DFT results

Q: What does DFT (r2SCAN) give for a (110)-oriented defect chalcopyrite Ga2S4Zn surface (a half layer of GaS2 termination above ZnGaS2)?
A: The surface energy is 0.7 J/m2.

Task: estimate the DFT (r2SCAN) result for a (001)-oriented Cd3O5Si surface (space group P4/nmm) (a half layer of Cd termination above O).
Answer: surface energy 1.2 J/m2

Task: estimate the r2SCAN+rVV10 result for the (010) surface of C4H8Li2O8 (space group P-1) (ending in half a plane of H over half a plane of Li, O, half a plane of H and O).
Answer: surface energy 0.4 J/m2

Q: What does DFT (r2SCAN) give for a (001)-oriented CrB-type PtZr surface (PtZr termination above PtZr)?
A: The surface energy is 2.1 J/m2.

Q: What does DFT (r2SCAN) give for the (110) face of Ca3Cu2O5 (calcium copper oxide) (space group Immm) (a half layer of O termination above Ca3Cu2O3)?
A: The surface energy is 1.1 J/m2.

Q: What does DFT (r2SCAN) give for the (010) surface of BaWO4 (space group P21/c) (ending in half a plane of O over half a plane of O, O, O, BaW, half a plane of O and O)?
A: The surface energy is 0.6 J/m2.

Q: What does DFT (r2SCAN) give for the (100) face of BaMgF4 (barium magnesium fluoride) (space group Cmc2_1) (BaMgF4 termination above BaMgF4)?
A: The surface energy is 0.6 J/m2.

Q: What does r2SCAN+rVV10 give for the (001) face of Ba3Zr2Se7 (barium zirconium selenide) (space group I4/mmm) (Se termination above Ba)?
A: The surface energy is 0.4 J/m2.

Q: What does DFT (r2SCAN) give for a (110)-oriented intermetallic La3In5 surface (space group Cmcm) (In termination above In and 2 La)?
A: The surface energy is 0.9 J/m2.

Q: What does DFT (r2SCAN) give for a (100)-oriented rock-salt InSe surface (space group Fm-3m) (InSe termination above InSe)?
A: The surface energy is 0.3 J/m2.

Q: What does r2SCAN+rVV10 give for the (100) surface of Y5PtBi2 (space group Pnma) (ending in Y over Y and 2 Bi)?
A: The surface energy is 1.1 J/m2.

Task: estimate the DFT (r2SCAN) result for the (114) face of Mn3Co4Si (manganese cobalt silicide) (space group I4/mmm) (Mn3Co4Si termination above Mn3Co4Si).
Answer: surface energy 2.4 J/m2

Task: estimate the DFT (r2SCAN) result for the (110) face of BaFeN2 (barium iron nitride) (space group Cmce) (BaN termination above N).
Answer: surface energy 1.0 J/m2

Q: What does r2SCAN+rVV10 give for the (130) face of RbAuUSe3 (rubidium gold uranium selenide) (space group Cmcm) (Au termination above Rb)?
A: The surface energy is 0.5 J/m2.

Q: What does r2SCAN+rVV10 give for a (110)-oriented GeSe2Sn surface (space group Pmc2_1) (Se termination above Se and SnGe)?
A: The surface energy is 0.5 J/m2.

Task: estimate the r2SCAN+rVV10 result for the (011) surface of KP (space group P212121) (ending in K over K and K).
Answer: surface energy 0.3 J/m2